| Crystal | Symmetry | System | Functional | Result |
|---|---|---|---|---|
| tetragonal CuBS$_{2}$ | I-42d, tetragonal | carriers: electrons | full matrix elements in PBEsol, on HSE06's bands | electron mobility from full matrix elements 810 cm²/(V s) |
| tetragonal ZnLiRbO$_{2}$ | I-4m2, tetragonal | - | full matrix elements in PBEsol, on HSE06's bands | electron mobility from full matrix elements 53 cm²/(V s) |
| monoclinic Zn$_{5}$MgO$_{6}$ | Cm, monoclinic | carriers: electrons | full matrix elements in PBEsol, on HSE06's bands | electron mobility from full matrix elements 310 cm²/(V s) |
| cubic cadmium orthosilicate | Fd-3m, cubic | carriers: electrons | full matrix elements in PBEsol, on HSE06's bands | electron mobility from full matrix elements 160 cm²/(V s) |
| tetragonal CdNa$_{2}$O$_{2}$ | I4/mmm, tetragonal | carriers: electrons | full matrix elements in PBEsol, on HSE06's bands | electron mobility from full matrix elements 57 cm²/(V s) |
| 4H-lead(II) iodide | P6$_{3}$mc, hexagonal | - | full matrix elements in PBEsol, on HSE06's bands | electron mobility from full matrix elements 35 cm²/(V s) |
| Cs2HgO2 | I4/mmm | carriers: electrons | full matrix elements in PBEsol, on HSE06's bands | electron mobility from full matrix elements 7 cm²/(V s) |
| tetragonal AuRbTe$_{2}$ | P4/mbm, tetragonal | - | full matrix elements in PBEsol, on HSE06's bands | electron mobility from full matrix elements 14 cm²/(V s) |
| cubic Li$_{2}$NaSb | Fm-3m, cubic | carriers: electrons | full matrix elements in PBEsol, on HSE06's bands | electron mobility from full matrix elements 210 cm²/(V s) |
| rhombohedral SmTlSe$_{2}$ | R-3m, rhombohedral | carriers: both | full matrix elements in PBEsol, on HSE06's bands | electron mobility from full matrix elements 22 cm²/(V s); hole mobility from full matrix elements 120 cm²/(V s) |
| monoclinic PbZnKRb | P2$_{1}$/m, monoclinic | carriers: electrons | full matrix elements in PBEsol, on HSE06's bands | electron mobility from full matrix elements 88 cm²/(V s) |
| PbSb2O6-type CaSb2O6 | P-31m | carriers: electrons | full matrix elements in PBEsol, on HSE06's bands | electron mobility from full matrix elements 92 cm²/(V s) |